{"formula": "the gas-phase abstraction AlH(CH3)2 + F → Al(CH3)2 + HF", "xc": "r2SCAN-D4//ωB97X-D3(BJ)", "ΔrH(298 K) [kJ mol⁻¹]": -214.3}
{"formula": "amorphous oxide of Ga and Zn in the atomic ratio 1:2", "case": "Ga atom (bonded to 4 O at 1.84 to 1.89 Å), quenched structure 4, no defects", "xc": "r²SCAN", "remark": "such values missed their lab check; a learned potential made the glass; the sign means little, as η is near 1", "⁷¹Ga quadrupole coupling C_Q (eQV_zz/h) [MHz]": -11.9, "ηQ": 0.99}
{"formula": "wet-etch step in which aqueous NH2OH, reacting through its O, breaks the Si-O bond of Si(OSiH3)2F-OSiH3 (cluster model for SiO2)", "case": "1 M etchant, 3 more waters treated explicitly, associative channel", "xc": "ωB97M-V/SMD//B3LYP-D4", "remark": "this method missed its lab check; the change with temperature is unreliable", "Gibbs free energy barrier at 80 °C (largest rise from the reactants or any preceding minimum) [kJ mol⁻¹]": 84.5, "log10(k_Eyring/s⁻¹) per bond at 80 °C with 1 mol/L etchant": 0.4}
{"formula": "amorphous oxide of In and Ga in the atomic ratio 1:5", "case": "O atom (bonded to 3 Ga; 2.99 Å from the defect) (the higher in shift of 2 such) at an O vacancy holding one H (charge +1; as H on metal; the missing O was bonded to 1 In and 2 Ga; nearest metals Ga at 2.0 Å, In at 2.1 Å, Ga at 3.0 Å, Ga at 3.1 Å and Ga at 3.6 Å)", "xc": "r²SCAN", "remark": "not checked against measurements; a learned potential made the glass; without the cell's charged background, about 0.2 eV higher per unit of positive charge; with the core hole its sign may differ", "O 1s BE shift (initial state only) vs. mean O BE of the defect-free film [eV]": 0.71, "ΔEB(O 1s, initial state) with respect to the same site in the defect-free cell [eV]": 0.08}